Simulation summary

With r2SCAN on HSE06 geometries, we obtain for the complex formed by Au at a substitutional site and an interstitial Fe atom in c-silicon (charge 0, spin 3/2, about Cs symmetry, nucleus: Si with 4 Si at 2.34 to 2.40 Å and 1 Fe at 2.61 Å, 2.61 Å from the atom with the most spin) a spin-up minus spin-down electron count in the atom's Voronoi cell of 0.039 electrons.
With HSE06-D3(BJ)//r2SCAN+rVV10, we obtain for the ligand transfer F* + Si(CH3)4 → CH3* + SiF(CH3)3, which hands CH3 to a top Y atom (originally bonded to 3 O and 3 F) on surface-fluorinated bixbyite Y$_2$O$_3$(111) (F coverage: 3.1 atoms/nm²) (lateral cell area of 1.94 nm²) (remark: not checked against measurements; the reagent may bind far more strongly at the surface's O) an adsorption energy of the reactant in the initial state, negative when bound of -0.59 eV.
With transition-state theory on r2SCAN+rVV10, we obtain for the etch step CH3F(g) → CH3 (on 3 Ta) + F (on 3 Ta) (CH3F breaking its C-F bond) on bare θ-TaN(0001), ending in Ta (0.89 nm² cell) (remark: not checked against measurements; a structure isn't fully relaxed; the surface is metastable, as it has a lower form) a log10 k (k in s⁻¹) at 25 °C, starting from the adsorbed state of 6.6, a log10 k (k in s⁻¹) at 250 °C, starting from the adsorbed state of 9.6 and a log10 k (k in s⁻¹) at 600 °C, starting from the adsorbed state of 11.2.
Calculations on an O atom (bonded to 1 In, 1 Ga and 1 Zn; 2.53 Å from the defect) at an O vacancy (charge +2; the missing O was bonded to 2 In and 1 Ga; nearest metals Ga at 1.7 Å, In at 2.1 Å, In at 2.3 Å, In at 3.2 Å and Ga at 3.3 Å) in amorphous indium gallium zinc oxide with an atomic ratio of In:Ga:Zn = 3:1:1 with r2SCAN meta-GGA (remark: not checked against measurements; a learned potential made the glass; without the cell's charged background, about 0.2 eV higher per unit of positive charge; with the core hole its sign may differ) yield an initial-state ΔBE(O 1s) vs. the O mean in the defect-free film of 0.16 eV and a change in the atom's initial-state O 1s binding energy on introducing the defect of 0.17 eV.
With r2SCAN+rVV10, we obtain for a short-circuited metal/ferroelectric/metal stack of wurtzite Al$_{0.67}$Sc$_{0.33}$N (0001) on W(110), topped by Al(111) (8 cation planes thick, ordered alloy with zigzag chains of the rarer cation, bcc W and fcc Al strained to fit the film, abrupt single-domain model, polarized away from the top interface, at the interface that the polarization points toward) (remark: not checked against measurements; an electrode reconstructed) a 2D density of N(film)···W(electrode) close contacts of 1.2 per nm², a shortest distance from a film nitrogen atom to an electrode tungsten atom of 2.75 Å, an average N(film)–W(electrode) bond length of 2.75 Å, a 2D density of Al(film)···W(electrode) close contacts of 16.9 per nm², a shortest distance from a film aluminum atom to an electrode tungsten atom of 2.76 Å and an average Al(film)–W(electrode) bond length of 2.98 Å.
With r2SCAN meta-GGA, we obtain for Ti substituting for Mo at the coincidence interface of tetragonal MoSi2(110) with bcc Ta(110) (substituting on the most compressed Mo site, one solute atom per 1.06 nm², matched at 3:7 surface cells, rotated by 24.7°, Ta strained by 1.4% and -3.1%) (remark: not checked against measurements; an idealized interface, with no sites tried inside the Ta) a solute binding energy relative to a substitutional site in bulk MoSi$_2$, negative if bound of -0.09 eV.
Calculations on the reaction CH3NH* → CH3N* + H* on Pt(111) with RPBE//rev-vdW-DF2 (remark: not checked against measurements) yield an energy change of the surface reaction, each species adsorbed on its own of -0.18 eV.
With DFT (PBEsol), we obtain for the band of the torsion of OH bonded to Si (one mode per cell) at the reacting site before the step Zn-O-H* + HfCl4 → Zn-O-HfCl3* + HCl (earlier: ZnMe2 binds at O-H and loses Me as CH4, then H2O replaces the grafted group's Me with OH, releasing CH4) on α-cristobalite SiO2(101) with 4.9 single silanols per nm² (1.6 nm² cell) (remark: not checked against measurements) an absolute IR intensity A per cell (E-field perpendicular to the surface) of 33 km/mol.
Calculations on the etch step *Al + *OH + HBr(g) → *Al-Br + H2O(g) (HBr turning OH into H2O; once the site has reacted with 1 HBr) on bare amorphous Al2O3 (at a site with one Al that starts bonded to O at 1.78, O at 1.78, O at 1.86, O at 1.89 and O at 1.90 Å, 1.11 nm² cell) with HSE06-D3(BJ)//r2SCAN+rVV10 (remark: one patch of a glass that a learned potential made) yield a bottom of the slab's unoccupied states relative to vacuum at the end of the step, with any evolved gas removed of -3.07 eV.
Calculations on the removal of one surface atom as NH3(g) on bare ZrN(100) following hydrogen adsorption, 28.6 × 10¹⁴ cm⁻² H added (lateral cell area of 0.84 nm²) with rev-vdW-DF2//r2SCAN+rVV10 (remark: not checked against measurements; a rebuilt layer, which a real surface needn't reach; an upper bound) yield a removal energy at the easiest site found, with any ligands taken from the surface of 1.96 eV.
With DFT (PBEsol), we obtain for F diffusion along the Σ11 (332)[1-10] symmetric tilt grain boundary in bcc W (remark: the same calculation in r2SCAN missed its lab check) a segregation energy relative to the most stable site in bulk W (negative = favourable) of -2.88 eV.
Calculations on the reaction Sn* + 4 F* + 2 CF3COOH(g) → Sn vacancy + SnF2(CF3COO)2(g) + 2 HF(g) at a top Sn atom (originally bonded to 6 F) on (001) SnF$_4$ surface (lateral cell area of 1.65 nm²) with RPBE//r2SCAN+rVV10 (remark: r2SCAN+rVV10 missed its lab check on which materials etch) yield an overall reaction energy per removed atom of 1.58 eV.
With DD-RSH-CAM, we obtain for Mo incorporated on the In sublattice in ordered In$_{0.5}$Al$_{0.5}$P (space group #115) a nearest-neighbour distance d$_{NN}$ of Mo (neighbour: P), charge +1 of 2.39 Å, a distance of the Mo atom from the lattice site, charge +1 of 0.02 Å, a nearest-neighbour distance d$_{NN}$ of Mo (neighbour: P), charge 0 of 2.43 Å, a distance of the Mo atom from the lattice site, charge 0 of 0.03 Å, a nearest-neighbour distance d$_{NN}$ of Mo (neighbour: P), charge -1 of 2.45 Å and a distance of the Mo atom from the lattice site, charge -1 of 0.02 Å.
Calculations on Ga incorporated on the Ti sublattice in Ti$_5$Si$_3$ (pentatitanium trisilicide) (space group #193) (lowest-energy inequivalent site) with PBEsol on r2SCAN geometries (remark: not checked against measurements) yield a Ga impurity formation energy, referenced to bulk Ga and bulk Ti of 1.64 eV.
With HISS, we obtain for a regular Si-O bond near the interface of HfO2/SiO2 on Si(110) (1.0 Å into the amorphous SiO2 from interface 1, the upper (110) face of Si against SiO2, total charge 0, reaction: among the atoms of Si-O + H2, a step that breaks H-H and forms O-H and Si-H) (remark: one path at one site in one model; a more direct path may be much lower; may include a change elsewhere in the stack; not checked against measurements) an energy of the transition state with respect to the neutral site plus free H$_2$ of 2.43 eV.
Calculations on SiCl$_4$ adsorbate on delta-Ni$_2$Si(100) indexed with b < a < c, Ni termination, precovered with CO at 5.7 nm⁻² (simulation cell of 1.05 nm² in the surface plane) with RPBE//rev-vdW-DF2 (remark: the same calculation in rev-vdW-DF2 missed its lab check on clean surfaces; it binds differently on the clean surface) yield a weakening of adsorption relative to the clean surface (positive if weaker) of 0.32 eV.